## ordered Sn0.5Ge0.5 (No. 51), (001) slab, 6.3-Å-thick slab passivated with hydrogen
RPBE results
electron affinity: 4.35 eV

## PbMgSSe (No. 160), (11-20) slab, d_slab = 8.1 Å
PBE0@PBE results
electron affinity: 2.74 eV

## NaNbO3 (R3c), (11-20) surface, 10.8 Å film
LDA results
electron affinity: 4.26 eV

## ordered CdS0.75Te0.25 (No. 166), (11-20) slab, d_slab = 3.9 Å
AM05 results
electron affinity: 3.89 eV